Computed values

Q: What does DFT-r2SCAN give for Bi2PtAuO7 [Imma] (remark: the magnetic order is undecided)?
A: The magnetic moment per atom is 0.1 μ_B/atom.